crystal & space group & system & functional & workfunction [eV] \\
\hline
cubic Fe₂NiSi & Fm3̄m & (211)-oriented surface & r²SCAN & 4.50 \\
AcIn3 & Pm-3m & (211) surface & PBEsol & 3.48 \\